DFT results

DFT (r2SCAN) predicts that monoclinic Li3Ca2RuO6 (space group C2/m) has an energy of formation of -2.24 eV per atom.